Calculated properties

rev-vdW-DF2//r2SCAN+rVV10 predicts that the reaction Hf(MeCp)2Me2 → Hf(MeCp)2Me* + Me* (opening one of the surface's Si-Si bonds; Hf(MeCp)2Me2 = dimethylbis(methylcyclopentadienyl)hafnium) on H/Si(100)-(2×1) at one H per dimer atom (surface cell area 1.18 nm²) (remark: r2SCAN+rVV10 missed its lab check on barriers; a lower path may exist; a structure isn't fully relaxed; crowded by its periodic images) has an activation energy from the adsorbed state of 1.69 eV and a ΔE_TS (vs. separated reactants) of 1.13 eV. rev-vdW-DF2//r2SCAN+rVV10 gives the reaction OH* + pyrrole → NC4H4* + H2O on methyl-functionalized amorphous SiO2 (model of SiOCH) with 2.8 Si-CH3/nm² and 1.4 OH/nm² (surface cell area 1.45 nm²) (remark: r2SCAN+rVV10 missed its lab check on barriers; one patch of a glass that a learned potential made; the slab may have a lower form) an activation energy from the adsorbed state of 1.95 eV and a ΔE_TS (vs. separated reactants) of 1.31 eV.